First-principles data

gaseous Co(acac)⁺, quartet, cation of: (acetylacetonato)cobalt by ωB97X-D3(BJ) → Hirshfeld charge on Co 0.85 e, Hirshfeld charge on the acac ligand 0.15 e, Hirshfeld spin population ρ_spin(Co) 2.71, Hirshfeld spin population on the acetylacetonato ligand 0.30
gaseous CoCl2(PH3)⁻, triplet, anion of: dichloro(phosphine)cobalt by ωB97X-D3(BJ) → Hirshfeld charge on Co -0.07 e, Hirshfeld (stockholder) charge of each Cl atom -0.48 e, net Hirshfeld charge of the phosphine fragment 0.04 e, Hirshfeld spin population ρ_spin(Co) 1.90, Hirshfeld spin density on each chlorine atom 0.05, Hirshfeld spin on the phosphine ligand -0.01
gaseous CoMe⁻, quartet, anion of: methylcobalt by ωB97X-D3(BJ) (remark: a ground state's spin is unsure) → Hirshfeld charge on Co -0.56 e, Hirshfeld charge on the CH₃ ligand -0.44 e, Hirshfeld spin population ρ_spin(Co) 2.86, Hirshfeld-partitioned spin population of the methyl fragment 0.14
gaseous CoI2⁺, quintet, cation of: cobalt diiodide by ωB97X-D3(BJ) (remark: a ground state's spin is unsure) → Hirshfeld charge on Co 0.41 e, Hirshfeld (stockholder) charge of each I atom 0.29 e, Hirshfeld spin population ρ_spin(Co) 2.58, Hirshfeld spin density on each iodine atom 0.71
gaseous Co(CO)3⁺, triplet, cation of: tricarbonylcobalt by ωB97X-D3(BJ) → Hirshfeld charge on Co 0.35 e, lowest net charge of one carbonyl ligand from Hirshfeld population analysis 0.20 e, most positive Hirshfeld fragment charge of any coordinated CO 0.23 e, Hirshfeld spin population ρ_spin(Co) 1.94, minimum Hirshfeld spin population on a single CO ligand 0.01, highest Hirshfeld spin population on one carbonyl ligand 0.03
gaseous Co(CO)⁻, triplet, anion of: carbonylcobalt by ωB97X-D3(BJ) → Hirshfeld charge on Co -0.62 e, Hirshfeld charge on the CO ligand -0.38 e, Hirshfeld spin population ρ_spin(Co) 2.33, spin population (Hirshfeld) of coordinated CO -0.33
gaseous Co(C2H4)2, name: bis(ethylene)cobalt by ωB97X-D3(BJ) → Hirshfeld charge on Co 0.12 e, Hirshfeld charge on each ethylene ligand -0.06 e, Hirshfeld spin population ρ_spin(Co) 1.33, Hirshfeld spin population on each ethylene ligand -0.17
gaseous CoOBr2⁺, quintet, rearranged, cation of: dibromooxocobalt by ωB97X-D3(BJ) → Hirshfeld charge on Co 0.67 e, Hirshfeld charge on O -0.14 e, lowest Br Hirshfeld atomic charge -0.03 e, highest q_Hirshfeld among the Br atoms 0.51 e, Hirshfeld spin population ρ_spin(Co) 2.77, Hirshfeld spin population ρ_spin(O) 0.50
gaseous Co(CO)2(NO)(NCMe)⁻, doublet, anion of: (acetonitrile)dicarbonyl(nitrosyl)cobalt by ωB97X-D3(BJ) (remark: the ion is at best metastable) → Hirshfeld charge on Co -0.10 e, net Hirshfeld charge of each carbonyl (CO) ligand -0.27 e, Hirshfeld charge on the nitrosyl ligand -0.43 e, Hirshfeld charge on the acetonitrile ligand 0.07 e, Hirshfeld spin population ρ_spin(Co) -0.84, Hirshfeld spin density on each carbonyl ligand 0.17
gaseous Co(NH2), name: amidocobalt by ωB97X-D3(BJ) → Hirshfeld charge on Co 0.22 e, Hirshfeld fragment charge of the amide (NH2) ligand -0.22 e, Hirshfeld spin population ρ_spin(Co) 1.91, net spin population on the amido moiety in the Hirshfeld scheme 0.09
gaseous Co(SiH3)(CO)4, name: tetracarbonyl(silyl)cobalt by ωB97X-D3(BJ) → Hirshfeld charge on Co -0.09 e, summed Hirshfeld charge of the atoms in the silyl ligand -0.02 e, lowest net charge of one carbonyl ligand from Hirshfeld population analysis 0.02 e, most positive Hirshfeld fragment charge of any coordinated CO 0.05 e
gaseous CoCl2(OH2), name: aquadichlorocobalt by ωB97X-D3(BJ) → Hirshfeld charge on Co 0.39 e, lowest Cl Hirshfeld atomic charge -0.32 e, highest q_Hirshfeld among the Cl atoms -0.31 e, Hirshfeld charge on the aqua ligand 0.23 e, Hirshfeld spin population ρ_spin(Co) 2.73, minimum stockholder (Hirshfeld) spin population at an individual Cl atom 0.10
gaseous CoEt(CO)3⁻, doublet, rearranged, anion of: tricarbonyl(ethyl)cobalt by ωB97X-D3(BJ) → Hirshfeld charge on Co -0.11 e, Hirshfeld spin population ρ_spin(Co) 0.83
gaseous Co(NH2)2⁻, triplet, anion of: diamidocobalt by ωB97X-D3(BJ) → Hirshfeld charge on Co -0.14 e, Hirshfeld charge per amido ligand -0.43 e, Hirshfeld spin population ρ_spin(Co) 1.94, Hirshfeld spin population on each NH2 ligand 0.03
gaseous CoO2, name: cobalt dioxide by ωB97X-D3(BJ) (remark: a ground state's spin is unsure) → Hirshfeld charge on Co 0.61 e, lowest O Hirshfeld atomic charge -0.32 e, highest q_Hirshfeld among the O atoms -0.30 e, Hirshfeld spin population ρ_spin(Co) 2.81, minimum stockholder (Hirshfeld) spin population at an individual O atom -0.76, maximum Hirshfeld spin population on a single O atom 0.95
gaseous CoCp(C2H4)⁻, doublet, anion of: (cyclopentadienyl)(ethylene)cobalt by ωB97X-D3(BJ) → Hirshfeld charge on Co -0.01 e, Hirshfeld fragment charge of Cp -0.52 e, Hirshfeld charge on the C2H4 ligand -0.47 e, Hirshfeld spin population ρ_spin(Co) 1.11, integrated spin density on the cyclopentadienyl moiety (Hirshfeld partitioning) 0.04, Hirshfeld spin population on the ethylene ligand -0.15